DFT results

PBE+D3 run on spinel Co2ZnO4 finished: highest Γ-point phonon frequency including LO-TO splitting = 689 cm^-1